When a Ga vacancy near the interface of SiO2 on the polar faces of Al0.25Ga0.75N (d = 1.2 Å from interface 2 into Al0.25Ga0.75N, (000-1) N-face of Al0.25Ga0.75N abutting SiO2, NN: 4 N) is calculated with r2SCAN (remark: one site in one model; the defect moves or rebonds away from this site; includes a wider rearrangement of the stack; not converged with the cell's size; the same calculation in HSE06 missed its lab check), the effective Hubbard correlation energy U of the defect at charge +2 is 0.76 eV, the effective Hubbard correlation energy U of the defect at charge 0 is -0.36 eV and the effective Hubbard correlation energy U of the defect at charge -1 is 0.40 eV.

We ran r2SCAN with semicore states on a Ga atom (bonded to 4 O at 1.81 to 1.90 Å) in amorphous In-Ga-Zn oxide (In:Ga:Zn = 2:3:1) (defect-free, quenched sample 8) (remark: such values missed their lab check; a learned potential made the glass) and found that its ⁷¹Ga quadrupole coupling constant (C_Q) is -21.8 MHz.